Computed values

Compound; Symmetry; System; Method; Remark; Result
clean surface of InGaZnO4 in the amorphous phase; -; "surface O atom (bonded to Ga and In, and to Si of the adsorbate; 0.1 Å below the adsorbate-free surface's top heavy atom) beside intact adsorbed trisilylamine, coverage 0.86 × 10¹⁴ cm⁻²"; r2SCAN+rVV10; "one small patch, and a learned potential made the glass; at best metastable, as a reacted form is lower"; "interatomic distance between bonded O and Ga atoms 1.84 angstrom; interatomic distance between bonded O and In atoms 2.10 angstrom; oxygen–silicon bond distance to the adsorbate 1.79 angstrom"
one In atom on free-standing monolayer 1H-MoTe2 with O in place of one Te of the upper face; -; where it lands from below; r2SCAN+rVV10; this method missed its lab check; out-of-plane position relative to the sheet centre plane -4.10 angstrom
gaseous SrH2; -; name: strontium dihydride; PBE0-D3(BJ)//ωB97X-D3(BJ); not checked against measurements; "first vertical ionization energy 7.42 eV; adiabatic IP (cation undergoes rearrangement) 5.36 eV; EA (vertical) 0.66 eV; adiabatic electron affinity EA_ad 0.75 eV; VDE of the anion 0.81 eV"
two-atom system of uncharged Zn and Sb in free space; -; lowest electronic state found, unrestricted calculation; scalar-relativistic LDA; unlike r2SCAN's; "number of excess majority-spin electrons at a distance of 0.35 Å 3; number of excess majority-spin electrons at a distance of 2.4 Å 1"
bare Ru(0001) slab; -; reaction Et2S2 → C2H5S* + C2H5S* (Et2S2 = diethyl disulfide), 1.01 nm² supercell; r2SCAN+rVV10; not checked against measurements; reaction energy from the separated reactants to the adsorbed products, with the surface annealed -5.25 eV
an isolated pair of neutral Ne and Rh atoms; -; lowest electronic state found, positive if the Rh end is positive; scalar-relativistic r2SCAN; -; "dipole moment at a separation of 0.5 Å 0.46 D; dipole moment at a separation of 0.6 Å 0.26 D; dipole moment at a separation of 0.7 Å -1.31 D; dipole moment at a separation of 0.8 Å -2.54 D; dipole moment at a separation of 0.9 Å -3.33 D; dipole moment at a separation of 1 Å -3.55 D"
β-phase Si3N4(0001) at coverages of 6.0 NH2 nm⁻² and 6.0 NH nm⁻²; -; "reaction N-SiH2I* + NH2 → N-SiH2(NH2)* + I (ligand's substitution by a radical; following N-H* + SiH2I2 → N-SiH2I* + HI; the grafted Si is bonded to one NH of the surface), 1.50 nm² supercell"; r2SCAN+rVV10; -; "zero-point energy correction to the adsorption energy before reaction 0.02 eV; zero-point energy correction to the reaction energy (separated reactants to separated products) 0.18 eV"
m-zirconium(IV) oxide; -; interstitial Sn atom, ground-state configuration along the migration path; PBEsol; not checked against measurements; "relaxation volume of the defect with charge +4, electron chemical potential at the VBM 13.5 Å3; relaxation volume (charge state +4, electron reservoir at the CBM) 17.3 Å3"
Ni diffusion in fcc Cu (bulk); -; -; r2SCAN; this method missed its lab check; Q = E_f + Em (E_f = 0 if no defect must form) 2.28 eV
Sn–O bond cleavage in Sn(OH)3-OSn(OH)3 (a cluster model of SnO2) by HF in aqueous solution; -; no further explicit waters, etchant at 1 mol/L, a path on which the metal first binds the new group; PBE0-D3(BJ)/SMD//B3LYP-D4; "this method missed its lab check; the metal has fewer neighbors than in many solids, so may react far more easily than its film; the metal may hold too few waters; ωB97M-V's barriers on metals are below measured ones; forms with a further bridge, which can be much lower, were left out"; "free energy of activation ΔG_act (25 °C, max. rise from reactants or any prior minimum) 59.8 kJ mol⁻¹; log10 of the reaction rate per bond in 1/s from the Eyring equation at 25 °C with 1 M etchant 2.3"
polar orthorhombic ZrO2 with Ti substituting for 6.25% of the cations; -; biaxially strained (-2%) (001) film, single Zr30Ti2O64 SQS, coherent polarization reversal by exchange of the polar and nonpolar spacer layers; r2SCAN+rVV10; "this method missed its lab check; real films switch at far lower fields"; "Ec,int from the path's maximum slope, forward direction 11.7 MV/cm; intrinsic Ec from the steepest slope of the path (backward) 11.7 MV/cm"
TaC; Fm-3m; Mo migration by the vacancy mechanism, on Ta's site, paired with a vacancy of Ta; PBEsol on r2SCAN geometries; "the same calculation in r2SCAN missed its lab check; a lower path may be missing"; Ea for diffusion at constant cv 5.17 eV